With HISS, we obtain for the (100) GaAl4N2P3 surface in I-4m2 (d_slab = 7.2 Å) a calculated direct gap E_g,dir of 1.641 eV.
With LDA, we obtain for the (010) face of dicopper tin trisulfide (Cu2SnS3) in Imm2 (d_slab = 5.7 Å) a conduction band minimum below the vacuum level of 4.93 eV.
With r²SCAN, we obtain for Sn4P5N3 in R3 an atomic volume of 17.0 Å3/atom.
Calculations on a Cs substitutional on Ba in cubic perovskite BZO (substitution level 1/8) with PBEsol yield a substitution energy E_sub of 4.72 eV.
With r²SCAN, we obtain for neutral Na at an interstitial site in spinel cadmium indium oxide in Fd-3m (relative to the pure elements, supercell of 28 atoms) (remark: doubtful: it includes the strain energy of another functional's geometry) a formation enthalpy of 0.59 eV.
With LDA, we obtain for Te substituting for Br in WCl3Br in C2/m (1 in 6) (remark: doubtful) a total spin moment m_s of the cell of 0.006 μB and a maximum local spin moment of 0.001 μB.
Calculations on InGa2Sn in P4/nmm with PET-OMat-S (machine-learned potential) yield an atomic volume of 23.9 Å3/atom.
Calculations on Tl3In3Ga2C6 in Pm with OFR2 yield a density of states within about 0.4 eV of the Fermi energy of 0.162 states/eV per atom.
Calculations on ordered Sr0.5Ca0.5Mg2O3 in C2/m with LDA (remark: doubtful: it includes the strain energy of another functional's geometry) yield an enthalpy of formation of -3.00 eV/atom.
With r²SCAN, we obtain for Sc substituting for Pb in tetragonal PbTiO3 in P4mm (1 in 8) a total spin moment m_s of the cell of 1 μB and a maximum local spin moment of 0.157 μB.
With HSEsol, we obtain for La5CoAu2 in Pbam a calculated band gap of 0.00 eV.
With rev-vdW-DF2, we obtain for PtTe in R-3m a density of states within about 0.4 eV of the Fermi energy of 0.456 states/eV per atom.
With HSE12, we obtain for Ta substituting for Hf in HfPt3Pd4 in C2/m (1 in 4) a density of states within about 0.4 eV of the Fermi energy of 0.413 states/eV per atom.
Calculations on PdNiSb in F-43m with TM yield a density of states within about 0.2 eV of the Fermi energy of 0.641 states/eV per atom and an average v_F of 6.766 10⁵ m/s.
Calculations on a Si substitutional on Al in D019 yttrium trialuminide (substitution level 1/18) with rev-vdW-DF2 yield a density of states within about 0.4 eV of the Fermi energy of 0.282 states/eV per atom.
With HSE06, we obtain for a (100) surface slab of Pd7Cu5 (~7 Å thick ({10-10} of the parent hexagonal lattice)) a calculated band gap of 0.00 eV.